Computed values

Crystal & Space group & System & Functional & Remark & Result \\
\hline
Ba4SrCa2 & R-3m, rhombohedral & - & HSE12s & - & DOS within ~0.4 eV of EF 1.248 states/eV per atom \\
NaLa2TlSe2S2 & P2/m, monoclinic & - & PET-OMat-S (machine-learned potential) & - & transverse elastic wave velocity in the polycrystal 1.955 km/s; Debye temperature from elastic wave velocities 208.7 K \\
KNa2AsI6 & R3, rhombohedral & neutral potassium antisite on the sodium site (K(Na)) (site 2 of 2), 40-atom supercell, elemental reference states & LDA & doubtful: it includes the strain energy of another functional's geometry & formation enthalpy -0.58 eV \\
RuIr2NiAl4 & P4mm, tetragonal & neutral iridium vacancy (V(Ir)) (8-fold site), 32-atom supercell, elemental reference states & optB88-vdW & doubtful: it includes the strain energy of another functional's geometry & formation enthalpy 1.85 eV \\
ordered Cs1.5K1.5H2F & C2, monoclinic & - & PBEsol & - & highest Gamma-point phonon wavenumber of the calculated cell 743.9 cm^-1 \\
La2GeI2 & - & Br substituting for I in a sheet, 1 in 14 & r²SCAN & doubtful: the result may have an error that comes from the set-up or the analysis & ionization potential 5.08 eV \\
HgGeF6 & R-3 & - & ωB97X & - & calculated largest gap near EF 10.08 eV; calculated E_gap (HOMO-LUMO) 10.08 eV \\
ordered Cd0.8Zn0.2S0.8Te0.2 & R3m, rhombohedral & - & Stillinger-Weber (force field) & - & elastic constant C44 30.75 GPa; polycrystalline Poisson's ratio ν (Hill average) 0.281; polycrystalline P-wave velocity 4.762 km/s; transverse elastic wave velocity in the polycrystal 2.628 km/s; Debye temperature from elastic wave velocities 297.2 K \\
CaRuO3 & - & (001) film, about 8 Å thick, with S for the outermost O & HSE03 & - & largest atomic spin magnetic moment 1.019 Bohr magnetons \\
MnHfF6 & Fm-3m, cubic & neutral fluorine vacancy (V(F)), 32 atoms/cell & HSE06 & - & calculated largest gap near EF 2.795 eV; calculated E_gap (HOMO-LUMO) 1.839 eV; net spin magnetic moment per cell 19 Bohr magnetons; largest atomic spin magnetic moment 4.476 Bohr magnetons \\
FeAs (iron arsenide) & - & film, in (001) orientation,, approximately 9 Å thick, with P on the outermost As sites & HSE06 & - & DOS within ~0.2 eV of EF 0.289 states/eV per atom; spin polarisation of the electronic states near the Fermi level 0.34 %; largest atomic spin magnetic moment 2.755 Bohr magnetons \\
PbCd2Se3 & C2/c, monoclinic & neutral fluorine interstitial (F(i)), 36 atoms/cell & HSE06 & - & calculated largest gap near EF 0.694 eV; calculated E_gap (HOMO-LUMO) 0.000 eV \\
ordered Ga0.625Al0.375P0.25As0.75 & Pm, monoclinic & neutral gallium antisite on the phosphorus site (Ga(P)) (next to 2 Al and 2 Ga), 32-atom supercell, elemental reference states & optPBE-vdW & doubtful: it includes the strain energy of another functional's geometry & formation enthalpy 2.59 eV \\
Sc2PtPdGa4 & - & (010) film, about 8 Å thick (on the ordered crystal's own axes), with Sn for the outermost Ga & HSE06 & - & calculated bandgap 0.00 eV \\
RuIrCo & I4mm, tetragonal & indium on the ruthenium site (In(Ru)), 1/9 substitution & r²SCAN+rVV10 & - & DOS within ~0.4 eV of EF 1.062 states/eV per atom; spin polarisation of the electronic states near the Fermi level -14.51 %; largest atomic spin magnetic moment 1.854 Bohr magnetons \\
Ba2Pt2Al & R-3m, rhombohedral & (11-20)-oriented surface, 4.4 Å thin film & HSE06 & - & vacuum work function 2.09 eV \\